First-principles data

At the MACE-MPA-0 (machine-learned potential) level, Sr4Ni5Pd3Sn2Ge6 (space group Fmm2) shows a lowest optical phonon at the zone centre (negative if imaginary) of 51.53 cm⁻¹.
At the SevenNet-0 (machine-learned potential) level, Gd4PdO7 (gadolinium palladium oxide) (space group C2/m, #12) shows a lowest optical phonon at the zone centre (negative if imaginary) of 41.03 cm⁻¹.